| compound | space group | system | functional | remark | result |
|---|---|---|---|---|---|
| monoclinic Ag-Bi compound Ag4Bi | C2/m | - | DFT (PBEsol) | - | mean density of states in a window of roughly ±0.2 eV centred on EF 0.263 states/eV per atom; modulus of rigidity (Hill average) 19.49 GPa; modulus of elasticity (Hill average) 54.70 GPa; VRH Poisson's ratio 0.403; polycrystalline longitudinal sound velocity 3.281 km s⁻¹; transverse wave speed cT in a polycrystalline solid 1.322 km s⁻¹ |
| Li4Zn3 | P6/mmm | - | PET-OMAD-S (machine-learned potential) | - | lowest ω_opt(Γ) (< 0 if imaginary) 80.37 cm^-1 |
| rhombohedral Sc5CuSe6S2 | R3m | under biaxial strain of -1% in the (0001) plane | hybrid DFT (HSE06) | - | theoretical smallest valence-to-conduction band gap at the same k-point 1.945 eV; strain energy per atom 1.652 meV atom⁻¹; avg. in-plane stress (+ = tension) -1.056 GPa |
| tetragonal Hg2PoTe | P4/mmm | +3% strain along [110], no Poisson relaxation | hybrid DFT (HSE06) | doubtful | strain energy per atom 6.799 meV atom⁻¹ |
| In4AlPAs4 | Imm2 | - | SevenNet-0 (machine-learned potential) | - | incompressibility 50 GPa |
| monoclinic Pd-Sn-Bi compound Pd8Sn2Bi | C2/m | - | hybrid DFT (HSE06) | - | mean density of states in a window of roughly ±0.4 eV centred on EF 0.333 states/eV per atom |
| BaLa2Nb2O9 | I4/mmm | - | MACE-MPA-0 (machine-learned potential) | - | volume per atom 14.8 Å^3/atom |
| tetragonal chromium molybdenum oxide CrMoO6 | P4/mmm | - | DFT (PBEsol) | - | theoretical bandgap energy 0.00 eV |